SiO₂(101) surface (α-cristobalite) bearing 4.9 OH/nm² as single silanols, reaction O-SiH2(NEt2)* + N2O → O-SiH(NEt2)(OH)* + N2 (oxidant's insertion; following O-H* + SiH2(NEt2)2 → O-SiH2(NEt2)* + HNEt2; the grafted Si is bonded to one O of the surface), 1.63 nm² cell by ωB97M-V//r²SCAN+rVV10 (remark: not checked against measurements) → activation barrier (from the adsorbed state) 2.22 eV, transition-state energy (relative to the separated reactants) 1.95 eV, reverse barrier (from the adsorbed products) 6.76 eV, overall barrier (largest rise from any state to a later one, desorption included) 2.22 eV
otherwise H-covered Si(110), reaction BH3(g) → BH2* + H* (dissociative adsorption) at two bonded surface atoms (bare Si and bare Si), 1.25 nm² cell by HSE06-D3(BJ)//r²SCAN+rVV10 (remark: r2SCAN+rVV10 missed its lab check on barriers; a higher saddle may lie on the way; the saddle covers only a later part of the step) → activation barrier (from the start of the path) 0.02 eV, transition-state energy (relative to the separated reactants) -1.89 eV, reverse barrier 0.29 eV